Calculated properties

Task: estimate the r2SCAN+SOC result for TaNb2HfC3 (No. 160) (keeping the TaNb2VC3 lattice).
Answer: density of states N(E) averaged over approximately EF ± 0.2 eV 0.386 states/eV per atom